formula  space group  system  theory  remark  result
regular Si-Si bond with added Cl near the interface of SiO2 on Si0.75Ge0.25(001) strained to Si  -  in the Si0.75Ge0.25, 1.6 Å away from interface 1  HSE06  one site in one model; the passivant doesn't stay bonded at the defect; the defect moves or rebonds away from this site; its depth differs with its charge; not checked against measurements  energy change upon passivation, with atoms supplied by or released as Cl2 molecules and the Fermi energy at the center of the Si0.75Ge0.25 bandgap (negative when exothermic) -0.18 eV; passivation reaction energy (negative if exothermic) from HCl, releasing 1/2 H2, Fermi level at mid-gap of Si0.75Ge0.25 0.80 eV
clean InP(110) slab  -  C atom (in C2H5Zn; bonded to 2 H, C and Zn) of the adsorbed product of the step ZnEt2 → ZnEt* + Et*, adsorbed at a surface density of 0.68 × 10¹⁴ per cm²  PBEsol ΔSCF on r2SCAN+rVV10 geometries  not checked against measurements; the product may have lower forms  C 1s chemical shift relative to C bonded to 2 H, C and Zn in gas-phase Zn(C2H5)2 -0.71 eV
one bromine atom introduced into the amorphous WN structure  -  in one cell, at the most stable site, with nearby atoms W 2.55, W 2.58, W 2.58, N 2.63, N 2.71, N 2.81, N 2.81, W 3.02, W 3.21, W 3.22 Å away  r2SCAN  a most stable site has a host atom moved to another place, and a lower one may have been missed; a learned potential made the glass  Bader effective charge of Br -0.43 e; approximate partial volume of Br 17.0 Å³; max. displacement u_max of the host atoms (reached by N) 1.81 Å
In-Zn-O in the amorphous phase (In:Zn at. ratio 1:3)  -  O atom (of a hydroxyl; neighbours Zn at 1.97 Å (which has 4 O), Zn at 2.07 Å (4 O), In at 2.27 Å (5 O); H at 0.969 Å; 0.97 Å from the defect) at interstitial H (charge +1; as a hydroxyl; nearest metals Zn at 2.4 Å, Zn at 2.5 Å, Zn at 2.7 Å, In at 2.8 Å and Zn at 3.0 Å)  r2SCAN with a full core hole  such values missed their lab check; a learned potential made the glass  O K-edge onset energy relative to that of the same atom in the defect-free cell 1.70 eV; O K-edge absorption centroid shift relative to the same atom without the defect 0.98 eV
amorphous SiO2 with an amorphous HfO2 overlayer  -  interstitial H (charge -1; 1.5 Å into the amorphous SiO2 from the interface; nearest its centre are H at 0.0 Å, Si at 1.5 Å and O at 2.4 Å) in a stack  PBEsol on HSE06 geometries  atoms' shifts narrowly missed their lab check; one small model of the interface  defect-induced O 1s core-level binding energy shift (initial-state approximation, single atom at 2.6 Å from the defect centre, higher-valued of 2 groups there) 0.18 eV; defect-induced ΔE_B(O 1s) (initial state, one atom 2.7 Å from the defect center, lower of 2 distinct values there) -0.49 eV; defect-induced O 1s core-level binding energy shift (initial-state approximation, single atom at 2.7 Å from the defect centre, higher-valued of 2 groups there) -0.20 eV; defect-induced initial-state Si 2p core-level shift for one atom 2.9 Å from the defect center -0.37 eV; defect-induced initial-state O 1s core-level shift for one atom 3.0 Å from the defect center -0.24 eV; defect-induced initial-state O 1s core-level shift for one atom 3.3 Å from the defect center -0.12 eV
rock-salt MgO with 4 B for Mg and 2 Mg vacancies in 16 formula units  -  lowest arrangement found, stress-free, space group Cm, pseudocubic axes a ≤ b ≤ c  LDA  the same calculation in r2SCAN+rVV10 missed its lab check; the rock-salt cell is partly reconstructed  soft-mode frequency (E ∥ a) 479 cm⁻¹; soft-mode frequency along the b axis 479 cm⁻¹; soft-mode frequency along the c axis 392 cm⁻¹; soft-mode fraction of the ionic dielectric constant along a 0.11; soft-mode fraction of the ionic dielectric constant along b 0.11; proportion of the ionic dielectric response along c arising from the soft phonon 0.18
hafnium oxide (HfO2)  Pca2_1  Y replacing Hf adjacent to Ta replacing Hf, charge -1, spin 1/2, about C1 symmetry, nucleus: Hf with 7 O at 2.04 to 2.24 Å, 3.47 Å from the atom with the most spin  HSE06  hardly checked against measurements for such a metal; the electron may be partly the host's own; the isotropic part lacks core polarization  Hf-177 isotropic HFCC 10.5 MHz; dipolar ¹⁷⁷Hf hyperfine coupling constant T (A∥ = a_iso + 2T) -0.32 MHz
initially bare Nb(110), after adsorbing 6.5 N per nm²  -  reaction 1/2 N2(g) → N(surface), 0.92 nm² cell  RPBE//r2SCAN+rVV10  r2SCAN+rVV10 missed its lab check; a rebuilt layer, which a real surface needn't reach  integral reaction energy at this coverage, averaged from zero coverage -2.14 eV; avg. reaction energy, initial coverage 4.3 nm⁻², final coverage as stated -2.02 eV
amorphous multicomponent oxide with In, Ga and Zn cations in a mole ratio of 3:2:1  -  O atom (neighbours Zn at 1.95 Å (which has 5 O), In at 2.02 Å (5 O), In at 2.34 Å (6 O); 1.89 Å from the defect) at an O vacancy (charge +2; the missing O was bonded to 3 In and 1 Ga; nearest metals In at 2.1 Å, In at 2.5 Å, In at 2.5 Å, Ga at 2.8 Å and Ga at 3.7 Å), spectrum broadened by 1 eV, photon energies calibrated using the experimental ZnO peak  r2SCAN with half a core hole  not checked against measurements; a learned potential made the glass  O K-edge XAS peak cross-section (1st of 3 peaks) 1.04 Mb; σ_abs at O K-edge peak 2 of 3 0.62 Mb; O K-edge XAS peak height (absolute cross section, 3rd of 3 peaks) 0.65 Mb
Sn-N scission by HCl at an oxidized Sn nitride surface (aqueous, cluster model Sn(OH)3-NHSn(OH)3)  -  3 additional explicit water molecules, 1 M preassociated etchant, incoming ligand binds to the metal first  ωB97M-V/C-PCM//B3LYP-D4  this method missed its lab check; the change with temperature is unreliable; the metal has fewer neighbors than in many solids, so may react far more easily than its film; the metal may hold too few waters; ωB97M-V's barriers on metals are below measured ones; forms with a further bridge, which can be much lower, were left out  lg(k/s⁻¹) per bond from Eyring theory at 80 °C and c(preassociated etchant) = 1 mol/L 2.0
amorphous In-Zn oxide (In:Zn = 5:1)  -  O atom (bonded to 2 In and 2 Zn; to 3 In and 1 Zn without the defect; 3.84 Å from the defect) at an O vacancy holding one H (charge -1; as H on metal; the missing O was bonded to 4 In; nearest metals In at 2.0 Å, In at 2.2 Å, In at 2.3 Å, In at 2.4 Å and Zn at 3.3 Å)  LAK on r2SCAN geometries  such values missed their lab check; a learned potential made the glass; it may ionize in a larger cell; metals trap two of the electrons, and in HSE06 such forms are almost never as stable as charge +1  ¹⁷O quadrupole coupling C_Q (eQV_zz/h) -2.15 MHz
protolytic elimination of HF from Mo(OH)3F3 + H2O to form Mo(OH)4F2 in the gas phase  -  -  CCSD(T)//ωB97X-D3(BJ)  the same calculation in ωB97M-V missed its lab check on transition metals' reaction enthalpies  molar reaction enthalpy Δ_rH at T = 298 K 17.5 kJ mol⁻¹
β-Ga2O3  C2/m  Be on Ga's site next to Sn on Ga's site, charge 0, on the Ga site with 4 O at 1.84 to 1.87 Å and the Ga site with 6 O at 1.94 to 2.08 Å, atom: Sn with 6 O at 2.02 to 2.12 Å, part of the defect  HSE06 ΔSCF on r2SCAN geometries  such values missed their lab check, which had only other elements  Sn 3d core-level binding energy shift relative to substitutional Sn on the Ga site in charge state +1 -0.43 eV
rearranged form of hydroxylated hexagonal La2O3(0001), with OH  -  recoil ejection of OH from the surface, single 6.239 eV recoil event, entire OH fragment knocked perpendicularly away from the surface, initially held by 2 O–La bonds with its O atom 0.76 Å lower than the highest atom, lateral cell area 1.20 nm², 0 K  r2SCAN molecular dynamics  -  m(OH) within the atomic spheres at t = 6.49 fs 0.00 Bohr magnetons; m(OH) within the atomic spheres at t = 13.42 fs 0.00 Bohr magnetons; m(OH) within the atomic spheres at t = 19.66 fs 0.00 Bohr magnetons; m(OH) within the atomic spheres at t = 27.79 fs 0.00 Bohr magnetons; m(OH) within the atomic spheres at t = 36.62 fs 0.00 Bohr magnetons; m(OH) within the atomic spheres at t = 45.62 fs 0.00 Bohr magnetons
alpha-quartz SiO2  -  H interstitial adjacent to C replacing Si, spin state with total moment 1 μB for defect charge 0 and 0 μB for defect charge -1, metastable form of the defect at charge -1  HISS + one-dimensional multiphonon theory with HSE06 coupling  it has rearranged away from the named sites; one charge is never the lowest (negative U); such values missed their lab check badly, and real capture can be far faster  direct non-radiative multiphonon capture cross-section for electrons at room temperature, defect initially in charge state 0 5.8e-14 cm²
(Pb, F)-codoped TiO2 in the α-PbO2 structure (1 Pb_Ti + 2 F_O in 16 f.u.)  -  energetically preferred among sampled configurations, mechanically free, P1 structure  HSE06 on r2SCAN+rVV10 geometries  not checked against measurements; the α-PbO2-type cell is partly reconstructed; the α-PbO2-type cell's phonons weren't tested  calculated energy gap 2.64 eV